DFT results

| formula | symmetry | system | lab value | method | remark | calculated band gap [eV] |
|---|---|---|---|---|---|---|
| barium lanthanum gallium oxide (BaLaGaO4) | P2_12_12_1 | - | - | DD-r²SCANH with spin-orbit coupling | - | 6.74 |
| scandium iridium boride (ScIr3B) | Pm-3m | - | - | r²SCAN+rVV10 | - | 0.00 |
| strontium calcium beryllium oxide (Sr9Ca17BeO27) | R3m | - | - | G0W0 with spin-orbit coupling | - | 6.01 |
| rhodium silicide (Rh2Si) | Pnma | - | - | DFT (r2SCAN) | - | 0.00 |
| Rb2SiTe5 | I4/mcm | - | - | an optimally tuned hybrid with spin-orbit coupling | - | 1.14 |
| TiNb2 | Cmcm | no spin | - | DFT (r2SCAN) | - | 0.00 |
| gadolinium yttrium oxide (Gd3Y5O12) | R-3 | - | - | hybrid DFT (HSE06) | - | 5.46 |
| barium holmium silver sulfide (BaHoAgS3) | C2/m | - | - | hybrid DFT (HSE06) | 4f levels left out | 1.87 |
| barium calcium titanium oxide (BaCaTi2O6) | Amm2 | - | - | hybrid DFT (HSE06) | - | 3.78 |
| Sc5SiTe4 | R-3m | - | - | r²SCAN+rVV10 | - | 0.00 |
| chalcopyrite CuAlSe2 | I-42d | - | band gap 2.7 eV (chalcopyrite, 298 K) | DD-r²SCANH with spin-orbit coupling | - | 2.49 |
| rhodium aluminum silicide (Rh5Al2Si) | Pbam | - | - | DFT (r2SCAN) | - | 0.00 |
| MgTi3N4 | Pm-3m | - | - | hybrid DFT (HSE06) | - | 0.00 |
| La8CuGa7O24 | P-1 | - | - | hybrid DFT (HSE06) | - | 2.75 |
| TiCd8Sn4Ge3P16 | I-4 | - | - | r²SCANh | - | 1.71 |
| beta-Ga2Se3 | - | - | band gap 1.96 eV (β, 300 K, indirect, electroabsorption) | hybrid DFT (HSE06) | - | 2.12 |